Calculated properties

compound & symmetry & case & functional & remark & result \\
\hline
monoclinic TiHfSSe$_3$ & C2/m, No. 12 & - & SOGGA & - & mean density of states in a window of roughly ±0.4 eV centred on E$_F$ 0.255 states/eV per atom \\
MnAuO3 & P21/m & - & r²SCAN & not the ground state & atomic volume 12.9 A^3/atom \\
trigonal ZnAuLaAs$_2$ & P3m1, No. 156 & (11-20) surface plane, thickness t = 6.5 Å & r2SCAN+SOC & - & ionization energy 4.16 eV \\
tetragonal Pb$_2$AlTi$_5$ & I4/mcm, No. 140 & (101) surface plane, thickness t = 6.9 Å & GGA-PBEsol & - & mean density of states in a window of roughly ±0.2 eV centred on E$_F$ 1.320 states/eV per atom \\
monoclinic W$_4$S$_4$Te$_3$Se & Cm, No. 8 & - & r2SCAN+D3(BJ) & - & mean separation ⟨d⟩ between selenium and its 3 closest neighbors 2.517 Å; mean separation ⟨d⟩ between tellurium and its 3 closest neighbors 2.694 Å \\
cubic SnCo$_2$Mn & Fm-3m, No. 225 & $\mathrm{Ni_{Co}}$ center, 1 in every 16 substituted & GGA-PBEsol & doubtful: the average over energy may be far from the value at the Fermi level itself, and can even change the other way & spin polarisation near the Fermi level 33.29 % \\
orthorhombic InRh$_3$Mg$_2$ & Cmmm, No. 65 & $\mathrm{Mg_{Rh}}^{0}$ center (next to 2 In and 6 Mg), supercell of 54 atoms & r²SCAN & - & mean density of states in a window of roughly ±0.4 eV centred on E$_F$ 0.374 states/eV per atom \\
Cs3Cd3SCl5Br3 & Cm & far pair & evGW0@r2SCAN & - & calculated maximum gap around the Fermi energy 3.302 eV; calculated energy gap between occupied and unoccupied states 3.302 eV \\
tetragonal InScSr & P4/nmm, No. 129 & (100) surface plane, thickness t = 12.3 Å & PET-OMAD-S (machine-learned potential) & - & γ$_{surf}$ 0.81 J/m² \\
SnPt3S8 & P2/m & sheet, 2 layers & r²SCAN & - & calculated band gap 1.53 eV \\
Sn6SiO8 & F-43m & Bi substituting for Sn, 8.33% Bi & DD-r2SCANH & doubtful: a hybrid seldom loses a moment, so this one has probably kept a false state from its start & calculated maximum gap around the Fermi energy 1.134 eV; calculated energy gap between occupied and unoccupied states 0.000 eV; total spin moment m$_s$ of the cell 0.000 Bohr magnetons; largest atomic spin magnetic moment 0.000 Bohr magnetons \\
LuSBr & Pmmn & Cl substituting for S, 1 in 8 & HSE06+D3(BJ) & - & calculated maximum gap around the Fermi energy 3.643 eV; calculated energy gap between occupied and unoccupied states 0.000 eV \\
Pt5Ni3Ge7Si & Pm & Al substituting for Ge (site 7 of 7), 1 in 21 & optB88-vdW & - & mean density of states in a window of roughly ±0.4 eV centred on E$_F$ 0.308 states/eV per atom \\
LaYPd2In4 & Amm2 & (010) surface, 4.6 Å film & GGA-PBEsol & - & calculated band gap 0.00 eV \\
tetragonal In$_5$Nb$_2$ & P4/mbm, No. 127 & - & rev-vdW-DF2 & doubtful: it includes the strain energy of another functional's geometry & ΔE$_f$ -0.01 eV/atom \\
tetragonal Bi$_2$O$_2$ClBr & P4mm, No. 99 & 2D sheet, 1-layer slab & r2SCAN+rVV10 & - & calculated band gap 2.96 eV \\